Computed values

According to rev-vdW-DF2, Hf(CH3NCH2)(N(CH3)2)2Cp adsorbed on Hf/N-terminated HfN(100) (remark: some starts fell apart, so it may be short-lived) has a max. C-N bond length (adsorbate) of 1.47 Å and a longest intra-adsorbate C-C bond length of 1.46 Å.